Q: What does vdW-DF2 give for Zn3PbO4 (P-4m2, #115)?
A: The hole mass (harmonic mean over directions) is 2.302 m_e.

Task: estimate the MS2 result for Cd2Mg2SeTe3 (Amm2, #38) (remark: doubtful: it includes the strain energy of another functional's geometry).
Answer: energy of formation -0.73 eV per atom

Task: estimate the r²SCAN result for ScLi2O2F (P-3m1, #164) (remark: doubtful).
Answer: hole mass (harmonic mean over directions) 1.104 m_e

Task: estimate the HSE result for Mo4RuNb3 (P4/mmm, #123).
Answer: theoretical band gap 0.00 eV

Task: estimate the HSE result for BiTi2 (I4/mmm, #139).
Answer: volume 20.0 Å³ per atom

Task: estimate the DFT-LDA result for GaAuS2 (Cc, #9).
Answer: lowest optical phonon at the zone centre (negative if imaginary) 54.18 cm⁻¹

Q: What does PET-MAD-S 1.6+D3(BJ) (machine-learned potential) give for ScGaAl2N4 (P-42m)?
A: The elastic constant C44 is 126.3 GPa, the Poisson's ratio (Hill average) is 0.293, the longitudinal speed of sound in a polycrystal is 8.645 km/s, the transverse speed of sound in a polycrystal is 4.677 km/s and the elastic Debye temperature is 688.0 K.

Task: estimate the r²SCAN result for ZnAgPt2 (Pmmm, #47).
Answer: volume 15.2 Å³ per atom